Calculations on Al(dmap) adsorbed on Al-terminated θ-CuAl2(001) precovered with 2.7 dmap per nm² (1.83 nm² cell, dmap: 1-dimethylamino-2-propoxide) with rev-vdW-DF2 (remark: this method missed its lab check on clean surfaces; the surface itself rearranges; the search may have missed a lower arrangement of the layer) yield a formation energy w.r.t. Al(s) + CH4(g) + H2O(g) + NH3(g) + H2(g) of 4.39 eV.